DFT results

Within TASK, orthorhombic BeSiN2 (Pna21) (+1.5% biaxial strain in the (001) plane, other dimensions held) is found to have a calculated energy band gap of 6.62 eV.
Within PBEsol, cubic NaBa$_{2}$O$_{6}$Br (Fm-3m) is found to have a lowest zone-center optical phonon frequency (negative if imaginary) of 103.3 cm-1 and a birefringence Δn (n$_{e}$ − n$_{o}$) of 0.000.
orthorhombic Mg$_{3}$CdO$_{4}$ (Cmmm) was studied in PET-OMat-S (machine-learned potential), where its average volume per atom equals 10.8 Å3/atom.
Within HSE06, Pr2Zr2O5S2 (I4/mmm) (-1.5% biaxial strain in the (001) plane) is found to have a calculated energy band gap of 2.82 eV.
PbAg2C2O6 (P-3) was studied in SCAN, where its calculated lowest direct band-gap energy E$_{dir}$ equals 3.185 eV.
Within PBEsol, cubic ZrPdAuTl (F-43m) is found to have a ΔH$_{f}$ of -0.42 eV per atom.
U2RhCd8 (P4/mmm) was studied in PBEsol, where its DOS near E$_{F}$ (about ±0.4 eV) equals 1.114 states/eV per atom.
LiHfRh4Zn2 (P4/mmm) was studied in MS-PBEl, where its DOS near E$_{F}$ (about ±0.2 eV) equals 0.481 states/eV per atom.
monoclinic C$_{7}$H$_{8}$S (P2$_{1}$) (at 2 GPa) was studied in rVV10 (remark: doubtful: the cell isn't fully relaxed), where its electron band mass equals 1.15 m0.
Within PBEsol, trigonal Cd$_{2}$Hg$_{4}$S$_{3}$Se$_{3}$ (P3m1) (+3.6% biaxial strain in the (0001) plane, other dimensions held) is found to have an E$_{strain}$ of 25.10 meV atom⁻¹ and a ⟨σ$_{∥}$⟩ (tension positive) of 3.846 GPa.
Within GFN1-xTB (tight binding), orthorhombic Ga$_{5}$NP$_{4}$ (Imm2) is found to have a bulk modulus of 70 GPa.
Within vdW-DF-C09, trigonal barium silicide (P-3m1) (-1.6% uniaxial strain along [11-20]) is found to have a calculated energy band gap of 0.00 eV. Experimentally, unstrained BaSi2 (orthorhombic BaSi2 type, Pnma) has a band gap of 1.3 eV (300 K, indirect).